Calculations on a free-standing (001) film of 6 cation layers cut from monoclinic (P21/c) ZrO2 (2×1 cell, bare, doped with 1 Ge for Zr per 54 Å² cell, dopants in the second cation layer) with LDA on r²SCAN+rVV10 geometries (remark: the same calculation in r2SCAN+rVV10 missed its lab check; the doped film is only metastable with the dopants in the middle) yield a segregation energy of germanium relative to the middle of the film, negative if favourable of -0.220 eV per Ge.